Crystal; Space group; Case; Functional; Remark; Result
alpha-Al2O3; R-3c; Ge on Al's site next to Ge on Al's site, charge +1, spin 1/2, about C3 symmetry, nucleus: O with 2 Al at 1.85 to 1.88 Å and 1 Ge at 1.93 Å, 2.25 Å from the atom with the most spin, mean of 3 alike; r2SCAN on HSE06 geometries; "this charge is never the stable one; in a test radical the isotropic part was over 25% off the all-electron value"; "¹⁷O Fermi contact term -61.4 MHz; anisotropic ¹⁷O hyperfine coupling constant b (A∥ = a + 2b) -11.3 MHz"
beta-Ga₂O₃; C2/m; (Ti_Ga–Li_Ga) defect complex, charge +1, spin 1, on the Ga site with 4 O at a mean 1.84 Å and the Ga site with 6 O at a mean 2.00 Å, about C1 symmetry, nucleus: O with 3 Ga at 1.85 to 2.01 Å, 3.93 Å from the atom with the most spin; PBEsol on HSE06 geometries; -; "¹⁷O Fermi contact term -15.4 MHz; anisotropic ¹⁷O hyperfine coupling constant b (A∥ = a + 2b) -18.5 MHz; ¹⁷O quadrupolar coupling constant CQ 1.55 MHz; spin density integrated over the atom's Voronoi cell 0.229 electrons"
HfZrO₄; Pc; (Sc_Hf–F_O) defect complex, polar orthorhombic phase, Hf and Zr in alternate (001) planes, charge -1, spin 1/2, on the O site with 2 Hf and 1 Zr at a mean 2.11 Å, about C1 symmetry, nucleus: O with 2 Hf at 2.13 to 2.27 Å and 2 Zr at 2.14 to 2.17 Å, 2.17 Å from the atom with the most spin; r2SCAN on HSE06 geometries; in a test radical the isotropic part was over 25% off the all-electron value; "¹⁷O Fermi contact term -9.99 MHz; anisotropic ¹⁷O hyperfine coupling constant b (A∥ = a + 2b) -5.03 MHz"
m-HfO₂; -; (Fᵢ–Ba_Hf) defect complex, charge 0, spin 1/2, about C1 symmetry, nucleus: O with 1 O at 1.45 Å, 2 Hf at 2.09 to 2.77 Å and 1 Ba at 2.70 Å, part of the defect, 4.78 Å from the atom with the most spin; DD-PBE0 on HSE06 geometries; a lower, rearranged state exists; "¹⁷O Fermi contact term -0.80 MHz; anisotropic ¹⁷O hyperfine coupling constant b (A∥ = a + 2b) -0.55 MHz; ¹⁷O quadrupolar coupling constant CQ -20.1 MHz; spin density integrated over the atom's Voronoi cell 0.003 electrons"
monoclinic ZrO2; P21/c; Cl on O's site next to N on O's site, charge +3, spin 1/2, on the O site with 3 Zr at a mean 2.09 Å and the O site with 3 Zr at a mean 2.09 Å, about C1 symmetry, nucleus: O with 3 Zr at 2.09 to 2.19 Å, 2.68 Å from the atom with the most spin; PBEsol on HSE06 geometries; -; "¹⁷O Fermi contact term -1.65 MHz; anisotropic ¹⁷O hyperfine coupling constant b (A∥ = a + 2b) -4.49 MHz; ¹⁷O quadrupolar coupling constant CQ 0.54 MHz; spin density integrated over the atom's Voronoi cell 0.030 electrons"
MgO; -; Tc_Mg defect, charge +3, spin 1, about D4h symmetry, nucleus: O with 1 Tc at 1.93 Å and 5 Mg at 2.18 to 2.36 Å, 1.93 Å from the atom with the most spin, mean of 4 alike; r2SCAN on HSE06 geometries; in a test radical the isotropic part was over 25% off the all-electron value; "¹⁷O Fermi contact term -3.68 MHz; anisotropic ¹⁷O hyperfine coupling constant b (A∥ = a + 2b) -6.46 MHz"
α-quartz SiO₂; -; (S_O–F_O) defect complex, charge 0, spin 1/2, about C1 symmetry, nucleus: O with 2 Si at 1.61 Å, 5.04 Å from the atom with the most spin; r2SCAN on HSE06 geometries; "this charge is never the stable one; in a test radical the isotropic part was over 25% off the all-electron value"; "¹⁷O Fermi contact term -4.17 MHz; anisotropic ¹⁷O hyperfine coupling constant b (A∥ = a + 2b) -0.55 MHz"
hexagonal La₂O₃; -; Fe_La defect, charge +2, spin 7/2, about Cs symmetry, nucleus: O with 5 La at 2.64 to 2.78 Å and 3 O at 2.66 to 3.02 Å, 3.28 Å from the atom with the most spin, mean of 2 alike; HSE06 hybrid DFT; -; "¹⁷O Fermi contact term -6.57 MHz; anisotropic ¹⁷O hyperfine coupling constant b (A∥ = a + 2b) -17.3 MHz; ¹⁷O quadrupolar coupling constant CQ -14.5 MHz; EFG asymmetry (Vxx − Vyy)/Vzz 0.02; spin density integrated over the atom's Voronoi cell 0.822 electrons; s-orbital spin population in the atom's PAW sphere 0.012 electrons"